crystal; case; theory; remark; result
Mo in place of one Si atom 2.5 Å below the Ni/Si-terminated NiSi(111) surface; axes b < a < c; rev-vdW-DF2; a whole plane shifted sideways, so it may depend on the slab's size; "Mo z-coordinate relative to the top atoms of the clean slab (positive towards vacuum) -1.80 Å; Δr(Mo) relative to the lattice site 0.80 Å; shortest Mo–Ni distance 2.38 Å; shortest Mo–Si distance 2.56 Å; q_Bader(Mo) 0.55 e; maximum relaxation distance of any host atom 0.83 Å"
single substitutional Mo impurity in the surface plane of W(110); -; rev-vdW-DF2; -; "Mo z-coordinate relative to the top atoms of the clean slab (positive towards vacuum) 0.01 Å; Δr(Mo) relative to the lattice site 0.01 Å; shortest Mo–W distance 2.69 Å; q_Bader(Mo) 0.04 e; maximum relaxation distance of any host atom 0.01 Å"
Mo in place of one Si atom 4.4 Å below the Co/Si-terminated CoSi(100) surface; -; rev-vdW-DF2; -; "Mo z-coordinate relative to the top atoms of the clean slab (positive towards vacuum) -4.30 Å; Δr(Mo) relative to the lattice site 0.15 Å; shortest Mo–Co distance 2.38 Å; shortest Mo–Si distance 2.68 Å; q_Bader(Mo) 0.66 e; maximum relaxation distance of any host atom 0.26 Å"
Mo in place of one Ta atom 1.3 Å below the Al-terminated Al3Ta(110) surface; -; rev-vdW-DF2; -; "Mo z-coordinate relative to the top atoms of the clean slab (positive towards vacuum) -1.35 Å; Δr(Mo) relative to the lattice site 0.09 Å; shortest Mo–Al distance 2.61 Å; q_Bader(Mo) -1.37 e; maximum relaxation distance of any host atom 0.04 Å"
Mo_Si in WSi2(112) (tetragonal phase, Si termination, depth 4.4 Å); -; rev-vdW-DF2; -; "Mo z-coordinate relative to the top atoms of the clean slab (positive towards vacuum) -3.75 Å; Δr(Mo) relative to the lattice site 0.66 Å; shortest Mo–W distance 2.49 Å; shortest Mo–Si distance 2.63 Å; q_Bader(Mo) 0.29 e; maximum relaxation distance of any host atom 0.50 Å"
Mo in place of one Pd atom in the top plane of the Pd(111) surface; -; rev-vdW-DF2; -; "Mo z-coordinate relative to the top atoms of the clean slab (positive towards vacuum) -0.26 Å; Δr(Mo) relative to the lattice site 0.26 Å; shortest Mo–Pd distance 2.54 Å; q_Bader(Mo) 1.02 e; maximum relaxation distance of any host atom 0.08 Å"
Mo in place of one N atom in the top plane of the TiN(100) surface; Mo relaxes off the site; rev-vdW-DF2; -; "Mo z-coordinate relative to the top atoms of the clean slab (positive towards vacuum) 1.10 Å; Δr(Mo) relative to the lattice site 1.10 Å; shortest Mo–Ti distance 2.49 Å; q_Bader(Mo) -0.95 e; maximum relaxation distance of any host atom 0.08 Å"
Mo in place of one Al atom 2.3 Å below the Al-terminated θ-CuAl2(001) surface; -; rev-vdW-DF2; -; "Mo z-coordinate relative to the top atoms of the clean slab (positive towards vacuum) -2.35 Å; Δr(Mo) relative to the lattice site 0.21 Å; shortest Mo–Al distance 2.60 Å; shortest Mo–Cu distance 2.66 Å; q_Bader(Mo) -0.65 e; maximum relaxation distance of any host atom 0.39 Å"